Computed values

When (cyclopentadienyl)tris(dimethylamido)hafnium adsorbed on a full inhibitor layer of 3-hexyne (bound by hexyne → C6H9* + ½ H2; 2.7 per nm²), less one molecule per cell, on clean (111) surface of copper (1.48 nm² cell) is calculated with r2SCAN+rVV10, the closest H···Cu contact, H of the molecule to Cu of the surface is 2.81 angstrom, the Δz of the precursor's Hf from the undisturbed layer's top heavy atom, positive above it is 2.1 angstrom and the Q_Bader(adsorbate) is -0.02 e.